- orthorhombic CeCs2O3 [Cmc21]: r²SCAN hole polaron level above the VBM 1.24 eV, E_ST(h⁺) 0.51 eV, O-site self-trapped hole (STH) level above the valence band edge 1.24 eV
- tetragonal Zn2GeTe4 [I-4], neutral Ge vacancy (V_Ge): r2SCAN+rVV10 net moment change per monovacancy (ΔM_vac) 0.00 μ_B
- Mg2PtCu3 [R-3m], (10-11) surface: r²SCAN surface energy 1.47 J m⁻²
- shortite Na2Ca2C3O9(010): r2SCAN+rVV10 surface energy 0.89 J m⁻²
- CaBi2Se4 [R-3m], (0001) surface: HSE06, as a correction to r2SCAN+rVV10 HSE06-calculated ionization energy (IE) 5.87 eV, depth of the HSE06 conduction band minimum below the vacuum level 4.70 eV
- Zr2TaC3 [I4/mmm], dilute Se solute: r²SCAN C-site substitutional solution enthalpy of Se 0.43 eV, solution energy of Se on the C site at saturation 2.91 eV, relaxation volume of Se on the C site 14.6 Å³
- tetragonal AgTiZr [P4/nmm]: r²SCAN crystal density 7.18 g cm⁻³, signed distance to the hull of all other phases (positive above) 23 meV atom⁻¹, E_coh 4.47 eV atom⁻¹, total DOS at the Fermi energy 0.66 per eV per atom
- orthorhombic CuZrGe(013) [Pnma]: r²SCAN surface energy 1.79 J m⁻²
- Zr3SnO7 [P21/m]: HSE06 calculated lowest direct bandgap 3.98 eV, calculated electronic band gap E_g with SOC included 3.71 eV
- CaRh3Ga2 [P6/mmm]: r²SCAN E_ads(O) from r2SCAN -1.06 eV, E_ads(C) from r2SCAN 1.09 eV, r2SCAN adsorption energy of C relative to that of O 2.154 eV
- rhombohedral MnZn8Mg18O27 [R-3m]: r²SCAN (remark: the magnetic order is undecided) maximum magnetic moment on an individual atom 4.19 μ_B, saturation magnetization 0.11 T, energy gain of the FM state over the most stable alternative spin configuration 0.0 meV per magnetic atom
- orthorhombic Ni17Ca5Ge8 [Amm2]: r²SCAN mean formation energy of a set of vacancies 1.01 eV
- MnFeSn4 [I422]: r²SCAN γ (most stable face and termination) 0.56 J m⁻², Φ (lowest-energy face, lowest-energy termination) 4.47 eV
- chalcopyrite CdSiSb2(116): r2SCAN+rVV10 surface energy 0.65 J m⁻²
- rhombohedral Zn6Ag6Mg [R-3]: r²SCAN magnetic moment per atom 0.00 μB/atom
- monoclinic SnCuNd2O6 [P21/m]: r²SCAN (remark: 4f levels left out) calculated band gap 1.00 eV